DFT results

Q: What does BEEF-vdW on rev-vdW-DF2 geometries give for an ordered monolayer of the thiol C7H8S (R-SH → RS* + H*, R = benzyl, H* on a surface anion) on bare (001) surface of the monoclinic polymorph of WO₃ (remark: this kind of calculation missed its lab check; at one density or more, protons moved, so the layer isn't quite the equation's product)?
A: The packing density with the lowest energy per molecule (out of 1.84 and 3.69) is 3.69 molecules/nm².

Q: What does rev-vdW-DF2 give for an ordered monolayer of the phosphonic acid C11H26NO3P (R-PO(OH)2 → RPO3H* + ½ H2, R = 11-aminoundecyl) on bare Co(0001) substrate (remark: this kind of calculation missed its lab check)?
A: The packing density with the lowest energy per molecule (out of 3.17, 3.81 and 4.76) is 4.76 molecules/nm².

Q: What does BEEF-vdW on rev-vdW-DF2 geometries give for an ordered monolayer of the thiol C4H10S (R-SH → RS* + H*, R = butyl, H* on a surface anion) on clean (101̄0) facet of AlN (remark: this kind of calculation missed its lab check)?
A: The packing density with the lowest energy per molecule (out of 2.59, 3.24 and 4.32) is 3.24 molecules/nm².

Task: estimate the optB88-vdW on rev-vdW-DF2 geometries result for an ordered monolayer of the phosphonic acid C6H7O3P (R-PO(OH)2 → RPO3H* + H*, R = phenyl, H* on a surface anion) on clean (110) facet of RuO₂ (remark: this kind of calculation missed its lab check; r2SCAN+rVV10's magnetism here may be an artefact; at one density or more, not every molecule is bonded to the surface; at one density or more, protons moved, so the layer isn't quite the equation's product; at one density or more, without spin, though the layer may be magnetic).
Answer: packing density with the lowest energy per molecule (out of 2.55, 3.4 and 5.1) 2.55 molecules/nm²

Task: estimate the rev-vdW-DF2 result for an ordered monolayer of the alcohol C10H5F17O (R-OH → RO* + ½ H2, R = 1H,1H,2H,2H-perfluorodecyl) on bare Al(111) (remark: this kind of calculation missed its lab check).
Answer: packing density with the lowest energy per molecule (out of 2.42, 2.9 and 3.63) 2.42 molecules/nm²

Q: What does BEEF-vdW on rev-vdW-DF2 geometries give for an ordered monolayer of the phosphonic acid C4H11O3P (R-PO(OH)2 → RPO3H* + H*, R = butyl, H* on a surface anion) on bare tetragonal SrTiO3(001), TiO2-ended (remark: this kind of calculation missed its lab check; at one density or more, a proton has passed between the heads, so the equation gives their average form)?
A: The packing density with the lowest energy per molecule (out of 2.2, 3.3 and 4.95) is 2.20 molecules/nm².

Task: estimate the r²SCAN+rVV10 on rev-vdW-DF2 geometries result for an ordered monolayer of the phosphonic acid C4H11O3P (R-PO(OH)2 → RPO3* + H2, R = butyl) on bare Au(111) (remark: this kind of calculation missed its lab check; without the herringbone reconstruction).
Answer: packing density with the lowest energy per molecule (out of 3.43, 3.92 and 4.58) 3.43 molecules/nm²

Task: estimate the r²SCAN+rVV10 on rev-vdW-DF2 geometries result for an ordered monolayer of the carboxylic acid C11H5F17O2 (R-COOH → RCOO* + H*, R = 1H,1H,2H,2H-perfluorodecyl, H* on a surface anion) on bare (11̄02) surface of α-Al₂O₃ (remark: this kind of calculation missed its lab check).
Answer: packing density with the lowest energy per molecule (out of 2.05, 2.74 and 3.08) 2.05 molecules/nm²

Task: estimate the BEEF-vdW on rev-vdW-DF2 geometries result for an ordered monolayer of the carboxylic acid C7H5F9O2 (R-COOH → RCOO* + ½ H2, R = 1H,1H,2H,2H-perfluorohexyl) on bare W(110) substrate (remark: this kind of calculation missed its lab check; at one density or more, a carboxylate has bent over, and binds through its carbon too).
Answer: packing density with the lowest energy per molecule (out of 2.36, 2.83 and 3.54) 2.36 molecules/nm²

Task: estimate the BEEF-vdW on rev-vdW-DF2 geometries result for an ordered monolayer of the phosphonic acid C12H27O3P (R-PO(OH)2 → RPO3H* + ½ H2, R = dodecyl) on bare Ru(0001) substrate (remark: this kind of calculation missed its lab check).
Answer: packing density with the lowest energy per molecule (out of 3.17, 3.97 and 4.54) 3.17 molecules/nm²

Q: What does BEEF-vdW on rev-vdW-DF2 geometries give for an ordered monolayer of the carboxylic acid C7HF5O2 (R-COOH → RCOO* + ½ H2, R = pentafluorophenyl) on bare Cu(100) substrate (remark: this kind of calculation missed its lab check)?
A: The packing density with the lowest energy per molecule (out of 2.63, 3.16 and 3.94) is 3.94 molecules/nm².

Q: What does BEEF-vdW on rev-vdW-DF2 geometries give for an ordered monolayer of the silanetriol C11H26O4Si (O-H* + R-Si(OH)3 → O-Si(OH)2R* + H2O, R = 11-hydroxyundecyl) on 4H-SiC(0001), with one OH on each top Si atom (remark: this kind of calculation missed its lab check; on the hexagonally stacked one of this polytype's two terraces; the silanes aren't cross-linked)?
A: The packing density with the lowest energy per molecule (out of 3.49, 4.07 and 4.88) is 3.49 molecules/nm².

Q: What does r²SCAN+rVV10 on rev-vdW-DF2 geometries give for an ordered monolayer of the phosphonic acid C11H26NO3P (R-PO(OH)2 → RPO3H* + ½ H2, R = 11-aminoundecyl) on clean (100) facet of TiN (remark: this kind of calculation missed its lab check)?
A: The packing density with the lowest energy per molecule (out of 3.2, 3.74 and 4.48) is 4.48 molecules/nm².

Q: What does BEEF-vdW on rev-vdW-DF2 geometries give for an ordered monolayer of the thiol C2H6S (R-SH → RS* + H*, R = ethyl, H* on a surface anion) on clean rutile TiO₂(110) slab (remark: this kind of calculation missed its lab check; sensitive to the slab's thickness; at one density or more, not every molecule is bonded to the surface; at one density or more, protons moved, so the layer isn't quite the equation's product)?
A: The packing density with the lowest energy per molecule (out of 2.61, 3.49 and 5.23) is 2.61 molecules/nm².